First-principles data

Task: estimate the r²SCAN result for Y2Cu2Ge in Cmmm.
Answer: calculated band gap 0.00 eV

Task: estimate the PBEsol result for Ta3N5 in Cmcm (+1.5% uniaxial strain along [100]).
Answer: calculated band gap 1.04 eV

Q: What does PBEsol+DMFT give for MnCo2Pb in Fm-3m (+1.5% uniaxial strain along [001], other dimensions held)?
A: The calculated band gap is 0.00 eV.

Q: What does DD-RSH-CAM give for Mg4CdZnS6 in #10 (under 8 GPa)?
A: The calculated band gap is 3.09 eV.

Q: What does HSEsol+SOC give for Cu2ZnGeS2Te2 in #5 (biaxially strained by +1.2% in the (001) plane)?
A: The calculated band gap is 0.92 eV.

Task: estimate the LDA (VWN) result for TiCoPtZn in F-43m (on the lattice of TiCoNiZn).
Answer: calculated band gap 0.00 eV

Q: What does HISS+SOC give for HfPo in #216?
A: The calculated band gap is 0.00 eV.

Q: What does DD-r²SCANH give for C5FeO5 in #15?
A: The calculated band gap is 6.83 eV.